| crystal | symmetry | case | functional | optical gap (first bright exciton, based on the HSE06 fundamental gap) [eV] |
|---|---|---|---|---|
| TlGa3Al4I16 | No. 3 | gap: HSE06 | the Bethe-Salpeter equation (on r²SCAN's bands, from HSE06's gap) | 3.34 |